{"formula": "gallium(III) phosphide", "sg": "No. 216", "case": "Si_Ga substitutional defect at a 90° Shockley partial with Ga core, Burgers vector 1/6⟨112⟩, line along ⟨110⟩, glide plane (111), core structure: glide set, with the double-period reconstruction, one defect per 15.4 Å of line", "xc": "DFT-r2SCAN", "shortest bond length of Si at the dislocation core in the +1 charge state [Å]": 2.26, "Löwdin Q(Si), core site, charge state +1 [e]": 0.32, "separation between the most favourable binding site and the centre of the dislocation core in charge state +1 [Å]": 1.0, "excess Voronoi volume of its most stable site in the clean dislocation core, for charge state +1 [%]": 1.6}
{"formula": "gallium antimonide", "sg": "No. 216", "case": "Si_Sb substitutional defect at a 90° Shockley partial with Ga core, Burgers vector 1/6⟨112⟩, line along ⟨110⟩, glide plane (111), core structure: glide set, with the double-period reconstruction, one defect per 17.3 Å of line", "xc": "DFT-r2SCAN", "dNN(Si), bulk, q = -1 [Å]": 2.42, "q_Löwdin(Si), bulk, defect charge -1 [e]": -0.01}